{"compound": "BiGa3(BO3)4", "space_group": "R32", "method": "DFT-HSE06", "calculated bandgap energy [eV]": 5.43}
{"compound": "CaBi2GaO6", "space_group": "R3", "method": "DFT-HSE06", "calculated bandgap energy [eV]": 0.97}